## intermetallic La3Pt8Ga in R3m
r2SCAN results
calculated electronic band gap Eg with SOC included: 0.00 eV

## Mg6Rh2Ir in P-3m1
r2SCAN results
calculated electronic band gap Eg with SOC included: 0.00 eV

## bismuth tin selenide BiSn3Se6 in P21/m
HSE06 results
calculated electronic band gap Eg with SOC included: 0.00 eV

## intermetallic Mn4Rh3Pt in R-3m
r2SCAN results
calculated electronic band gap Eg with SOC included: 0.00 eV

## Ag2BaSbCl8 in P-1
r2SCAN+rVV10 results
calculated electronic band gap Eg with SOC included: 0.00 eV

## WMo4Al in C2/m
r2SCAN results
calculated electronic band gap Eg with SOC included: 0.00 eV

## ordered Ti2Ta0.5Nb0.5 in P-1
r2SCAN results
calculated electronic band gap Eg with SOC included: 0.00 eV

## intermetallic Pd3Pt6Ag in P-3m1
r2SCAN results
calculated electronic band gap Eg with SOC included: 0.00 eV

## intermetallic La2PdPt4Zn3 in P-4m2
r2SCAN results
calculated electronic band gap Eg with SOC included: 0.00 eV

## scandium palladium telluride ScPd8Te2 in Immm
r2SCAN results
calculated electronic band gap Eg with SOC included: 0.00 eV

## gold indium antimonide Au2InSb in R-3m
HSE06 results
calculated electronic band gap Eg with SOC included: 0.00 eV

## nickel iridium telluride NiIrTe4 in P2/m
r2SCAN+rVV10 results
calculated electronic band gap Eg with SOC included: 0.00 eV